Simulation summary

[GFN1-xTB (tight binding)] B2NP (space group R3m), under biaxial strain of +1% in the (0001) plane: E(ε) − E(0) = 2.531 meV/atom, mean in-plane stress σ∥ (positive = tensile) = 4.469 GPa
[DFT (PBEsol)] ordered In0.25Sc0.5Al0.25N (space group P-4m2), under biaxial strain of +0.75% in the (001) plane: E(ε) − E(0) = 0.472 meV/atom, mean in-plane stress σ∥ (positive = tensile) = 0.764 GPa
[MACE-MPA-0 (machine-learned potential)] RuCoNiSi6 (space group P3m1), (0001)-plane biaxial strain: +1.5%, cell clamped out of plane: E(ε) − E(0) = 6.367 meV/atom, mean in-plane stress σ∥ (positive = tensile) = 4.700 GPa
[PET-OMat-S (machine-learned potential)] Ge5SSeTe3 (space group Cm), +3% uniaxial strain along [010]: E(ε) − E(0) = 3.398 meV/atom, stress along the uniaxial loading direction (positive for tension) = 1.425 GPa